Computed values

## Sr2CoO2Cl2 (space group I4/mmm)
r²SCAN linear response, Monte Carlo results
linear-response Néel temperature T_N: 169 K

## LiIrGe (lithium iridium germanide) (space group Fdd2)
r2SCAN results
energy above the lowest-energy combination of other phases: 117 meV per atom
N(E_F): 0.08 per eV per atom